Computed values

Calculations on ordered Hg0.25Zn0.75S0.25Te0.75 (010) [Amm2] (21.2 Å film) with SevenNet-0 (machine-learned potential) yield an E_surf of 0.2 J/m^2.

Calculations on the (10-10) surface of Nb2Ru [P-3m1] (7.8 Å film) with AM05 (remark: doubtful: it includes the strain energy of another functional's geometry) yield an E_surf of 3.0 J/m^2.

Calculations on the (001) surface of Sc2Ta3C4 [C2/m] (6.9 Å film) with MACE-MPA-0 (machine-learned potential) yield an E_surf of 1.5 J/m^2.

With MACE-MPA-0 (machine-learned potential), we obtain for the (010) surface of FeIr5 intermetallic [Cm] (5.4 Å film) an E_surf of 2.8 J/m^2.